Simulation summary

Calculations on CrB-type nickel monoboride (+6.75% shear strain between [100] and [010]) with HSEsol yield a lowest ω_opt(Γ) (< 0 if imaginary) of 207.2 cm-1.